crystal	space group	case	functional	remark	result
Au8AgSn2	C2/m	-1.5% uniaxial strain along [100], other dimensions held	PBEsol	-	average nearest-neighbor distance ⟨dNN⟩ 2.863 Å; shortest bond length from Ag to its first coordination sphere 2.868 Å; longest Ag–X distance (X = first-shell neighbor) 2.922 Å
ErTl₃	Pm-3m, cubic	-	r2SCAN	-	magnetic moment 0.00 μ_B/atom
Hf₃NbC₂N₂	R3m, rhombohedral	-	r2SCAN	-	near-Fermi-level density of states (DOS, window half-width ≈ 0.2 eV) 0.271 states/eV per atom
Ti2Cr2AlC3	P63/mmc	-	MACE-MPA-0 (machine-learned potential)	-	lowest zone-center optical phonon frequency (negative if imaginary) 68.94 1/cm
Zr4Si2CN	P-3m1	-	MACE-MPA-0 (machine-learned potential)	-	lowest zone-center optical phonon frequency (negative if imaginary) 85.93 1/cm
AgCuBr₆	R-3, rhombohedral	-	vdW-DF3-opt2	-	mean atomic volume 25.8 Å³/atom
Hg3Zn3S4Se2	P3m1	+1.5% uniaxial strain along [11-20]	HSE06	-	unit-cell edge length a 4.058 Å; unit cell dimension c 20.09 Å; crystallographic density Dx 6.219 g/cm^3; average nearest-neighbor distance ⟨dNN⟩ 2.457 Å; shortest bond length from Zn to its first coordination sphere 2.337 Å; longest Zn–X distance (X = first-shell neighbor) 2.490 Å
Mg₃YLu₂Ir₂Au	Amm2, orthorhombic	-	PET-OMat-S (machine-learned potential)	-	mean atomic volume 20.7 Å³/atom
SrMnSn	P4/nmm, tetragonal	external pressure of 2 GPa	PBEsol	-	maximum atom-resolved spin moment 3.552 Bohr magnetons
C4Cl3CoO4Ge	R3	at 0.5 GPa	r²SCAN+D3(BJ)	doubtful	hole effective mass (harmonic mean over directions) 9.014 m₀
TaTiCo3Cu	R3m	+1.6% uniaxial strain along [0001]	r2SCAN	-	unit-cell edge length a 4.741 Å; unit cell dimension c 11.51 Å; crystallographic density Dx 10.43 g/cm^3; average nearest-neighbor distance ⟨dNN⟩ 2.483 Å; shortest bond length from Co to its first coordination sphere 2.353 Å; longest Co–X distance (X = first-shell neighbor) 2.375 Å
ordered VSi₀.₅Ge₀.₅	Pmmm, orthorhombic	at the lattice parameters of Ti₂SiGe	r2SCAN	-	near-Fermi-level density of states (DOS, window half-width ≈ 0.2 eV) 0.836 states/eV per atom; average vF 4.052 10⁵ m/s
In₄Al₃As₄P₃	R3m, rhombohedral	external pressure of 6 GPa	PBEsol	-	calculated lowest direct band-gap energy E_dir 0.769 eV
Hf₂Sn	I4/mmm, tetragonal	under biaxial strain of +3% in the (001) plane, other dimensions fixed	r2SCAN	doubtful: the average over energy may be far from the value at the Fermi level itself, and can even change the other way	near-Fermi-level density of states (DOS, window half-width ≈ 0.2 eV) 0.473 states/eV per atom
SrCaRu2O6	C2/m	-	PBEsol	-	near-Fermi-level density of states (DOS, window half-width ≈ 0.4 eV) 0.664 states/eV per atom; isotropic shear modulus μ (Hill approximation) 88.45 GPa; Hill-averaged Young's modulus 226.8 GPa; Poisson's ratio (Voigt–Reuss–Hill average) 0.282; longitudinal wave velocity of the polycrystalline aggregate 6.839 km s⁻¹; transverse sound velocity vt of the polycrystalline aggregate 3.769 km s⁻¹
Al₃PAs₂	Immm, orthorhombic	-	MACE-MPA-0 (machine-learned potential)	without LO-TO splitting	maximum zone-center phonon frequency (no LO-TO splitting) 250 1/cm
TaNb3AsP3	Cm	-	r2SCAN	-	formation energy -1.00 eV/atom
NbAlF5	Immm	-	r2SCAN	doubtful: a missing or small moment may come from starting with too little spin, or none	mean atomic volume 13.0 Å³/atom
Fe₁₀Si	C2/m, monoclinic	non-spin-polarized	mBEEF	doubtful: the cells may differ in a second way, such as a distortion that only some of them made, so their differences needn't come from the stated change	near-Fermi-level density of states (DOS, window half-width ≈ 0.4 eV) 1.350 states/eV per atom
Nb3Mo2Ru	Cmmm	-1.5% biaxial strain in the (001) plane	PET-OMAD-S (machine-learned potential)	-	mean atomic volume 15.7 Å³/atom
AlGeTaO₆	P4₂nm, tetragonal	-	LDA	-	calculated lowest direct band-gap energy E_dir 1.865 eV
Ba₅ZnCd₅	Amm2, orthorhombic	under biaxial strain of +2% in the (001) plane	r2SCAN	-	mean atomic volume 36.3 Å³/atom
NaAlSe₂	P-3m1, trigonal	-	r2SCAN	without LO-TO splitting	maximum zone-center phonon frequency (no LO-TO splitting) 385 1/cm
Ru₂PdSi₂	P4/mbm, tetragonal	-	PET-OMat-S (machine-learned potential)	-	B0 214 GPa